{"compound": "InAl2F9", "space_group": "P321", "method": "r2SCAN", "density ρ [g/cm^3]": 3.84, "decomposition energy ΔE_d (compound minus competing phases) [meV per atom]": 28, "cohesive energy [eV per atom]": 4.94}
{"compound": "HfPd", "space_group": "Pnma", "method": "r2SCAN", "shear modulus G [GPa]": 34, "Young's modulus of elasticity [GPa]": 96}
{"compound": "1T-TiTe2", "system": "(0001) surface plane, slab: large", "method": "r2SCAN", "OOH adsorption energy (r2SCAN) [eV]": 5.01}
{"compound": "ordered In0.25Al0.75P", "space_group": "Pmn21", "method": "r2SCAN", "mean atomic volume [Å^3/atom]": 21.7}
{"compound": "Ba6Mg7F26", "space_group": "Immm", "system": "(103) surface", "method": "r2SCAN+rVV10", "surface formation energy [J/m²]": 0.80}
{"compound": "GaAlCr2O6", "space_group": "R3", "system": "ion: Cu, by: interstitial, directions: 1", "method": "HSE06 (on a learned potential's structures, which DFT didn't relax again where its forces were small, with any size correction from that potential's own relaxations, and in HSE06's lattice)", "HSE06-calculated migration energy E_m of Cu_i along the easiest route [eV]": 2.20}
{"compound": "Bi4AuTe3", "space_group": "R-3m", "method": "r2SCAN+D4", "shear modulus G [GPa]": 16, "Young's modulus of elasticity [GPa]": 42}
{"compound": "Zr2Ni2InSb", "space_group": "P-4m2", "method": "LDA", "ΔE_f [eV per atom]": -0.70}
{"compound": "TaNiP", "space_group": "Pnma", "system": "(112) surface plane, spin polarisation off", "method": "r2SCAN", "work function Φ [eV]": 4.61}
{"compound": "Ta14S29", "space_group": "P1", "system": "(001) surface plane", "method": "r2SCAN+rVV10", "surface formation energy [J/m²]": 0.13}
{"compound": "Co7Zn2", "space_group": "C2/m", "system": "(001) surface, slab: large", "method": "r2SCAN", "r2SCAN-calculated oxygen adsorption energy ΔE_O [eV]": 0.12}
{"compound": "PtSbI", "space_group": "Pmmn", "method": "r2SCAN+D3", "shear modulus G [GPa]": 19, "Young's modulus of elasticity [GPa]": 48}
{"compound": "Sc3Ni", "space_group": "Cmcm", "method": "r2SCAN", "remark": "the magnetic order is undecided", "largest site-resolved magnetic moment [Bohr magnetons]": 0.19, "saturation magnetic polarisation J_s [T]": 0.14, "Fermi-level spin polarization magnitude [%]": 29, "lowest energy among non-FM spin configurations, referenced to FM [meV per magnetic atom]": 2}
{"compound": "TlIn3P4", "space_group": "P-43m", "method": "a learned potential, on slabs that it relaxed and DFT didn't", "average surface energy of the equilibrium crystal shape from slabs relaxed with a machine-learned potential rather than DFT [J/m²]": 0.85, "relative area of the predominant {hkl} family on the equilibrium crystal shape (ECS), from MLIP-optimized slabs without DFT reoptimization [%]": 86, "flatness of the Wulff polyhedron based on surface slabs relaxed only with a machine-learned force field": 1, "elongation of the Wulff construction from slabs optimized with a machine learning interatomic potential but not with DFT": 1, "sphericity Ψ of the Wulff construction from slabs optimized with a machine-learned interatomic potential and not with DFT": 0.93}
{"compound": "YInS2", "space_group": "R-3m", "method": "derived from a search for surface states (r2SCAN+rVV10)", "semilocal E_g(surface)/E_g(bulk) [%]": 100}
{"compound": "RbUN2F", "space_group": "P4/mmm", "method": "r2SCAN", "mean atomic volume [Å^3/atom]": 16.6}
{"compound": "ZrTi3O8", "space_group": "C222", "system": "(111) surface", "method": "r2SCAN", "surface formation energy [J/m²]": 0.80}
{"compound": "ordered Cd0.25Zn0.75S", "space_group": "I-42m", "method": "r2SCAN", "r2SCAN electronic dielectric constant": 5.46}
{"compound": "TbCu2Si2", "space_group": "I4/mmm", "system": "(112) surface plane", "method": "r2SCAN", "surface formation energy [J/m²]": 1.57}
{"compound": "Na4ZnWN4", "space_group": "I222", "system": "(103) surface plane", "method": "r2SCAN", "remark": "may be polar", "surface formation energy [J/m²]": 1.01}
{"compound": "Na6Ca(SO4)4", "space_group": "P-1", "method": "HSE06", "theoretical E_gap [eV]": 7.36}
{"compound": "AcCuAs2", "space_group": "P21/m", "system": "(012) surface plane", "method": "r2SCAN+rVV10", "surface formation energy [J/m²]": 1.00}
{"compound": "LaAuI2", "space_group": "C2/m", "system": "(100) surface plane", "method": "r2SCAN+rVV10", "VBM depth below vacuum [eV]": 5.68}
{"compound": "Gd3NbO7", "space_group": "Cmcm", "method": "r2SCAN+rVV10", "interband spacing to the next-higher band at the electron band edge [eV]": 0.04, "smallest energy separation to the next band among states near the valence band maximum [eV]": 0.05, "smallest principal effective mass of holes [m0]": 1.18, "hole effective mass in the heaviest direction [m0]": 3.97, "energy separation between the VBM and the opposite-spin valence band edge [eV]": 0.00, "VB1–VB2 splitting at the VBM [eV]": 0.08}